Simulation summary

## orthorhombic Sn2Rb2O3 (Cmcm), hydrogen at an interstitial site (H_{i})
the study of a defect (r2SCAN, against HSE06's band edges) results
E_form (mid-gap Fermi level, growth conditions favoring the defect): 1.74 eV